DFT results

With r²SCAN+rVV10, we obtain for a Cl atom (in ClF, which has no bond to the surface; bonded to F; accepting 2 H bonds from N) of reacted ClF3 (split into ClF2 (with no bond to the surface) and F (on H)) on (3NH2 + NH3)/AlN(0001) with one adsorbate on each top-layer Al (coverage 1.00 per nm²) (remark: the slab has an unscreened polarization field; other products may be lower) a Cl-F bond distance of 1.75 angstrom, a shortest accepted hydrogen-bond distance r(H···A) with N as donor of 2.34 angstrom and a z − z(top heavy atom of the adsorbate-free surface) of 2.5 angstrom.